Relaxed structures from a DFT study of the In vacancy at the P core of the 90° Shockley partial in InP (F-43m)

They can include metastable forms and reference structures, such as a clean host or a free molecule. Learned potentials proposed many of the starting structures, and made any amorphous part.

The defect in the dipole's cell (In287P288, charge -1, net moment 2 μB), relaxed in r2SCAN:
575
Lattice="20.4103 -20.5032 0.021 22.9027 20.5032 -0.0398 0 0 16.707" pbc="T T T"
P 21.23 -17.528 0.023
In 23.615 -16.666 0.017
P 16.291 -14.086 0.027
In 18.697 -13.24 0.018
P 11.425 -10.661 0.029
P 18.679 -10.674 0.01
In 13.845 -9.799 0.009
In 30.668 -6.552 -0.005
In 8.95 -6.399 0.024
P 8.858 -3.833 0.022
In 3.957 -2.998 0.017
P 3.574 -0.448 0.041
P 39.675 -0.435 -0.012
In 1.119 0.421 0.007
In 8.181 0.437 0.048
In 39.276 3.846 0.005
P 24.612 6.413 -0.019
P 31.895 6.38 0.028
P 17.449 6.456 -0.005
In 27.046 7.242 -0.007
In 34.321 7.247 0.018
In 19.845 7.297 -0.016
P 19.841 9.845 0.001
P 27.06 9.812 -0.007
In 15.042 10.678 0.026
In 22.241 10.699 -0.01
In 29.481 10.66 0.012
P 29.44 13.233 -0.007
P 22.177 13.255 -0.002
In 17.358 14.097 0.023
In 24.582 14.097 -0.011
P 24.452 16.657 -0.019
In 19.592 17.524 0.007
P 37.642 -3.869 0.069
In 37.215 0.387 0.102
P 36.888 2.965 0.051
P 14.982 13.216 0.091
In 14.559 0.601 0.191
In 31.99 3.793 0.192
In 32.944 -2.954 0.299
P 32.621 -0.523 1.155
In 12.058 0.636 1.435
P 30.379 -0.642 1.678
P 12.749 -3.714 1.949
In 12.671 -6.308 2.043
P 27.204 -3.884 2.028
In 29.612 -3.101 1.982
P 22.971 -0.424 2.038
In 25.443 0.431 1.973
P 25.738 2.984 2.033
P 11.448 3.066 2.006
In 28.223 3.78 2.022
In 6.758 3.897 2.038
In 13.813 3.974 2.038
In 9.073 7.3 2.031
P 17.632 -17.509 2.122
In 20.026 -16.656 2.114
P 19.919 -14.097 2.103
P 27.098 -14.067 2.074
In 15.05 -13.242 2.116
In 22.316 -13.243 2.094
P 15.055 -10.658 2.103
P 22.286 -10.687 2.086
P 29.459 -10.674 2.068
In 31.874 -9.878 2.085
In 10.22 -9.784 2.126
In 17.475 -9.811 2.1
In 24.683 -9.826 2.081
P 31.858 -7.357 2.084
P 24.714 -7.276 2.07
P 10.234 -7.187 2.11
P 17.526 -7.242 2.099
In 19.952 -6.395 2.086
In 27.117 -6.433 2.06
P 5.215 -3.834 2.117
P 20.105 -3.834 2.085
In 7.636 -2.964 2.144
In 22.538 -2.961 2.062
In 15.283 -2.94 2.06
P 35.886 -0.455 2.058
P 15.865 -0.44 2.135
In 4.758 0.43 2.131
In 18.259 0.436 2.108
In 40.844 0.435 2.075
P 33.188 2.695 2.132
P 4.404 2.974 2.085
P 18.511 2.989 2.075
In 35.5 3.757 2.109
In 20.916 3.86 2.068
P 21.01 6.417 2.074
P 28.271 6.365 2.065
P 35.554 6.37 2.087
P 13.857 6.495 2.074
In 30.716 7.211 2.139
In 16.263 7.298 2.083
In 23.42 7.276 2.07
P 16.246 9.835 2.104
P 23.438 9.837 2.08
P 30.712 9.808 2.101
In 18.638 10.695 2.089
In 25.854 10.681 2.081
P 18.574 13.239 2.101
P 25.807 13.248 2.082
In 20.959 14.105 2.088
In 28.221 14.101 2.084
P 20.825 16.655 2.085
In 23.209 17.51 2.07
P 22.869 20.06 2.058
In 34.21 -6.403 2.208
In 36.483 -2.898 2.15
P 7.226 -0.411 2.23
P 34.139 -3.883 2.347
P 12.197 -0.4 3.856
In 29.22 0.385 3.852
P 26.673 -0.442 4.018
In 37.192 0.424 4.014
P 30.653 -4.032 4.107
P 23.712 -3.837 4.14
In 26.129 -2.954 4.116
In 11.604 -2.907 4.098
In 21.808 0.439 4.15
P 29.48 2.928 4.099
P 14.923 2.987 4.115
P 22.103 2.991 4.145
In 24.538 3.849 4.12
In 10.313 3.971 4.101
P 24.628 6.414 4.148
P 10.274 6.496 4.119
In 27.062 7.25 4.144
P 21.236 -17.519 4.205
In 23.622 -16.654 4.193
P 16.3 -14.087 4.198
P 23.515 -14.103 4.184
In 18.706 -13.24 4.192
In 25.902 -13.241 4.171
P 11.429 -10.678 4.207
P 18.689 -10.676 4.183
P 25.864 -10.696 4.167
In 28.259 -9.851 4.155
In 13.837 -9.773 4.182
In 21.098 -9.822 4.176
P 21.149 -7.262 4.168
P 28.26 -7.32 4.152
P 13.865 -7.179 4.16
In 30.671 -6.54 4.16
In 16.316 -6.368 4.184
In 23.558 -6.392 4.157
In 9.022 -6.282 4.201
P 37.683 -3.869 4.205
P 16.436 -3.8 4.188
P 9.05 -3.664 4.201
In 3.929 -3.009 4.198
In 18.909 -2.962 4.168
P 3.55 -0.459 4.182
P 19.36 -0.428 4.222
P 39.678 -0.418 4.164
In 1.13 0.432 4.178
In 14.658 0.429 4.196
P 36.883 2.99 4.17
P 7.925 3.121 4.155
In 32.041 3.634 4.161
In 39.284 3.845 4.166
In 17.327 3.85 4.153
P 31.924 6.28 4.217
P 17.413 6.405 4.169
In 34.321 7.225 4.167
In 12.675 7.312 4.163
In 19.814 7.267 4.162
P 12.654 9.838 4.168
P 19.825 9.82 4.173
P 27.085 9.829 4.162
In 15.054 10.669 4.195
In 22.225 10.683 4.169
In 29.508 10.706 4.178
P 15.011 13.198 4.235
P 22.166 13.239 4.175
P 29.501 13.297 4.168
In 17.379 14.098 4.191
In 24.568 14.085 4.169
P 24.432 16.643 4.164
In 19.622 17.542 4.174
In 8.263 0.613 4.332
In 32.916 -2.951 4.43
P 32.207 -0.532 5.094
In 10.964 0.629 5.8
P 30.174 -0.681 5.954
In 25.47 0.431 6.118
P 29.46 -10.665 6.247
P 24.707 -7.282 6.25
In 27.109 -6.45 6.241
P 27.178 -3.908 6.225
P 20.116 -3.842 6.241
In 29.58 -3.151 6.2
In 22.549 -2.967 6.224
P 36.201 -0.458 6.2
P 23.011 -0.435 6.209
In 40.869 0.446 6.234
P 18.492 2.987 6.242
P 25.739 2.984 6.2
P 11.442 3.085 6.193
In 20.909 3.85 6.226
In 28.21 3.792 6.162
In 13.861 3.885 6.227
P 13.848 6.429 6.235
P 21.006 6.411 6.246
P 28.264 6.37 6.228
In 9.075 7.303 6.215
In 23.419 7.265 6.235
In 25.851 10.667 6.249
P 22.898 20.07 6.245
P 17.62 -17.505 6.305
In 20.022 -16.657 6.296
P 19.916 -14.098 6.285
P 27.098 -14.061 6.27
In 15.071 -13.231 6.281
In 22.315 -13.247 6.275
P 15.058 -10.654 6.268
P 22.284 -10.69 6.268
In 10.219 -9.792 6.289
In 17.48 -9.816 6.269
In 24.681 -9.83 6.254
In 31.864 -9.843 6.272
P 17.534 -7.251 6.258
P 31.854 -7.316 6.271
P 10.23 -7.194 6.288
In 34.243 -6.467 6.346
In 19.959 -6.399 6.254
In 12.666 -6.315 6.268
P 5.2 -3.854 6.279
P 12.736 -3.717 6.265
In 7.618 -2.977 6.269
In 36.504 -3.003 6.287
In 15.248 -2.918 6.293
P 7.056 -0.454 6.31
In 4.649 0.436 6.28
In 18.114 0.444 6.287
P 4.399 2.987 6.263
In 35.669 3.813 6.288
In 6.76 3.901 6.273
P 35.568 6.393 6.266
In 30.706 7.212 6.261
In 16.245 7.279 6.259
P 16.24 9.821 6.281
P 23.434 9.828 6.254
P 30.709 9.806 6.264
In 18.635 10.677 6.263
P 18.579 13.222 6.272
P 25.798 13.234 6.255
In 20.961 14.101 6.266
In 28.212 14.085 6.251
P 20.83 16.654 6.263
In 23.214 17.515 6.257
P 34.177 -3.941 6.421
P 15.633 -0.373 6.399
P 33.265 2.903 6.4
In 33.842 0.383 6.782
P 10.537 -0.471 8.072
In 29.119 0.399 8.116
P 26.62 -0.438 8.217
P 25.882 -10.658 8.344
In 28.284 -9.807 8.335
P 21.136 -7.263 8.349
P 28.308 -7.262 8.332
P 13.89 -7.229 8.336
In 16.332 -6.401 8.349
In 23.547 -6.397 8.337
P 30.793 -3.872 8.326
P 16.48 -3.84 8.338
P 23.689 -3.839 8.324
In 11.277 -2.954 8.268
In 18.932 -2.981 8.331
In 26.104 -2.962 8.305
P 19.355 -0.444 8.323
P 39.759 -0.447 8.349
In 21.789 0.439 8.274
In 37.353 0.398 8.269
P 29.414 2.947 8.27
P 7.949 2.995 8.332
P 22.089 2.988 8.313
P 15.022 3.105 8.333
In 24.527 3.842 8.288
In 10.294 3.944 8.295
In 17.401 3.922 8.336
P 24.615 6.404 8.322
P 10.266 6.472 8.298
P 17.447 6.461 8.347
In 27.049 7.229 8.317
In 12.673 7.279 8.319
In 19.845 7.3 8.338
P 12.656 9.808 8.321
P 27.059 9.8 8.338
In 22.238 10.698 8.346
P 29.438 13.224 8.344
In 24.579 14.096 8.347
P 24.448 16.656 8.349
P 21.235 -17.522 8.387
In 23.621 -16.656 8.376
P 16.284 -14.091 8.381
P 23.523 -14.1 8.364
In 18.696 -13.242 8.373
In 25.902 -13.202 8.35
P 11.42 -10.684 8.384
P 18.677 -10.677 8.364
In 13.839 -9.812 8.361
In 21.088 -9.824 8.354
In 8.947 -6.403 8.378
In 30.716 -6.424 8.354
P 37.674 -3.907 8.382
P 8.855 -3.836 8.377
In 3.953 -2.998 8.378
P 3.578 -0.447 8.412
In 1.129 0.427 8.398
In 8.176 0.438 8.404
P 36.892 2.94 8.392
In 31.907 3.747 8.406
In 39.294 3.846 8.365
P 31.893 6.339 8.376
In 34.318 7.221 8.352
P 19.837 9.849 8.358
In 29.481 10.649 8.352
In 15.049 10.662 8.374
P 14.998 13.199 8.427
P 22.173 13.255 8.359
In 17.384 14.057 8.363
In 19.623 17.501 8.359
In 14.561 0.598 8.543
In 33.204 -3.071 8.599
P 33.953 -0.618 9.262
In 12.06 0.634 9.784
P 35.985 -0.612 10.206
P 12.748 -3.719 10.3
P 30.025 -0.505 10.294
In 25.367 0.442 10.288
P 27.097 -14.066 10.427
In 22.313 -13.243 10.448
P 22.286 -10.687 10.44
P 29.454 -10.674 10.42
In 31.868 -9.89 10.427
In 24.684 -9.822 10.433
P 31.848 -7.366 10.425
P 24.719 -7.27 10.423
In 19.937 -6.409 10.436
In 27.122 -6.418 10.414
In 12.669 -6.315 10.396
P 27.222 -3.867 10.392
P 20.084 -3.846 10.434
In 22.513 -2.971 10.404
In 29.628 -3.043 10.4
In 15.283 -2.943 10.41
P 22.919 -0.43 10.38
In 18.268 0.433 10.447
P 4.408 2.975 10.442
P 18.516 2.988 10.423
P 25.718 2.985 10.381
P 11.45 3.063 10.357
In 28.192 3.799 10.38
In 6.76 3.898 10.393
In 20.923 3.855 10.412
In 13.816 3.97 10.387
P 35.507 6.299 10.442
P 21.012 6.413 10.425
P 28.253 6.374 10.414
P 13.86 6.491 10.421
In 9.072 7.3 10.382
In 16.264 7.298 10.439
In 23.424 7.268 10.416
P 23.437 9.83 10.432
P 30.708 9.801 10.446
In 25.853 10.673 10.428
P 25.806 13.241 10.435
In 28.22 14.097 10.434
In 23.2 17.509 10.438
P 22.836 20.06 10.437
P 17.627 -17.511 10.491
In 20.03 -16.657 10.476
P 19.913 -14.1 10.46
In 15.021 -13.285 10.47
P 15.032 -10.695 10.457
In 10.218 -9.795 10.476
In 17.456 -9.835 10.453
P 17.51 -7.262 10.451
P 10.232 -7.197 10.462
P 5.215 -3.838 10.473
In 36.501 -3.125 10.499
In 7.636 -2.966 10.498
P 15.872 -0.444 10.482
In 4.763 0.431 10.496
In 40.804 0.436 10.482
In 35.536 3.686 10.468
In 30.693 7.207 10.47
P 16.244 9.837 10.465
In 18.636 10.695 10.452
P 18.565 13.243 10.474
In 20.955 14.1 10.453
P 20.812 16.654 10.464
In 34.226 -6.52 10.571
P 7.229 -0.413 10.588
P 33.02 2.881 10.586
P 34.149 -3.997 10.744
In 32.333 0.402 10.954
P 12.204 -0.401 12.205
In 28.797 0.409 12.317
In 11.608 -2.906 12.449
P 26.403 -0.443 12.433
In 23.624 -16.656 12.548
P 23.511 -14.107 12.537
In 18.681 -13.263 12.546
In 25.898 -13.247 12.526
P 18.67 -10.697 12.536
P 25.856 -10.703 12.52
In 28.251 -9.866 12.512
In 13.828 -9.788 12.538
In 21.081 -9.839 12.527
P 21.129 -7.279 12.519
P 28.243 -7.335 12.505
P 13.858 -7.193 12.513
In 30.66 -6.597 12.516
In 16.309 -6.378 12.537
In 23.536 -6.409 12.507
P 30.636 -4.086 12.468
P 23.665 -3.854 12.491
P 16.427 -3.808 12.541
In 18.897 -2.969 12.52
In 26.073 -2.989 12.468
P 3.543 -0.463 12.538
P 39.487 -0.432 12.503
In 1.12 0.426 12.545
In 14.665 0.426 12.545
In 21.784 0.439 12.504
P 29.353 2.925 12.503
P 14.927 2.986 12.466
P 22.096 2.988 12.499
P 7.928 3.117 12.506
In 17.331 3.846 12.504
In 24.529 3.848 12.481
In 39.263 3.813 12.528
In 10.315 3.967 12.451
P 17.415 6.403 12.524
P 24.624 6.412 12.502
P 10.274 6.492 12.468
In 34.311 7.203 12.542
In 12.677 7.3 12.51
In 19.817 7.264 12.516
In 27.053 7.255 12.505
P 12.655 9.824 12.507
P 19.824 9.819 12.533
P 27.082 9.832 12.514
In 22.226 10.678 12.524
In 29.504 10.707 12.525
P 22.164 13.236 12.535
P 29.503 13.296 12.516
In 24.568 14.081 12.523
P 24.43 16.64 12.522
In 19.587 17.539 12.546
P 21.24 -17.524 12.56
P 16.266 -14.119 12.556
P 11.42 -10.699 12.559
In 9.024 -6.282 12.551
P 37.641 -3.862 12.641
P 9.055 -3.666 12.551
In 3.928 -3.012 12.552
P 19.343 -0.433 12.573
In 36.933 0.386 12.564
P 36.829 2.95 12.556
P 31.878 6.331 12.588
In 15.054 10.656 12.566
P 15.001 13.187 12.637
In 17.366 14.09 12.574
In 8.276 0.611 12.683
In 31.86 3.737 12.699
In 32.913 -3.109 12.824
P 32.199 -0.628 13.394
P 30.118 -0.692 14.199
In 10.973 0.628 14.151
In 29.553 -3.185 14.543
P 11.444 3.085 14.546
In 20.013 -16.667 14.642
P 19.905 -14.108 14.635
P 27.094 -14.071 14.622
In 15.048 -13.251 14.648
In 22.304 -13.255 14.626
P 15.047 -10.67 14.622
P 22.273 -10.698 14.618
P 29.454 -10.684 14.599
In 31.867 -9.887 14.618
In 10.22 -9.787 14.643
In 17.47 -9.828 14.624
In 24.67 -9.839 14.606
P 31.845 -7.368 14.617
P 17.524 -7.262 14.611
P 24.691 -7.29 14.599
P 10.231 -7.19 14.638
In 27.095 -6.462 14.594
In 19.949 -6.409 14.608
In 12.668 -6.314 14.62
P 5.207 -3.855 14.628
P 20.095 -3.851 14.597
P 27.148 -3.916 14.565
P 12.737 -3.716 14.618
In 7.624 -2.977 14.62
In 22.524 -2.978 14.588
In 15.248 -2.917 14.648
P 22.933 -0.439 14.593
In 4.659 0.433 14.626
In 18.113 0.441 14.646
In 40.766 0.428 14.578
In 25.353 0.456 14.57
P 4.402 2.981 14.615
P 18.491 2.983 14.597
P 25.704 2.999 14.582
In 20.908 3.846 14.585
In 28.169 3.826 14.594
In 6.763 3.893 14.624
In 13.863 3.884 14.578
P 13.848 6.428 14.589
P 21.008 6.406 14.601
P 28.246 6.397 14.602
P 35.543 6.364 14.632
In 9.073 7.287 14.566
In 16.247 7.275 14.616
In 23.421 7.263 14.594
P 16.24 9.817 14.65
P 23.437 9.825 14.608
P 30.702 9.834 14.62
In 18.633 10.682 14.623
In 25.853 10.667 14.605
P 18.57 13.23 14.648
P 25.803 13.233 14.607
In 20.953 14.106 14.622
In 28.217 14.084 14.602
P 20.814 16.661 14.623
In 23.2 17.518 14.607
P 22.83 20.068 14.578
P 17.608 -17.514 14.652
In 34.204 -6.451 14.739
In 36.418 -2.969 14.727
P 7.065 -0.455 14.659
In 35.601 3.772 14.692
In 30.68 7.251 14.656
P 15.631 -0.372 14.753
P 35.896 -0.447 14.753
P 33.176 2.898 14.789
P 34.096 -3.919 14.893
In 33.417 0.358 15.443
P 10.542 -0.469 16.425
In 29.165 0.406 16.439
P 30.687 -4.046 16.63
In 11.28 -2.951 16.622
P 26.646 -0.436 16.569
P 29.463 2.953 16.628
In 10.296 3.942 16.648
P 23.512 -14.112 16.713
In 25.89 -13.224 16.702
P 25.858 -10.685 16.696
In 28.258 -9.857 16.687
In 21.089 -9.822 16.708
P 21.135 -7.262 16.702
P 28.256 -7.325 16.682
P 13.893 -7.219 16.689
In 16.335 -6.395 16.704
In 23.546 -6.398 16.691
P 16.481 -3.836 16.695
P 23.686 -3.839 16.677
In 18.933 -2.981 16.695
In 26.098 -2.956 16.654
P 19.341 -0.443 16.694
In 21.769 0.442 16.674
P 7.951 2.994 16.686
P 22.079 2.99 16.68
P 15.019 3.108 16.689
In 17.399 3.917 16.692
In 24.512 3.853 16.674
P 10.266 6.47 16.653
In 12.674 7.277 16.676
P 12.655 9.805 16.684
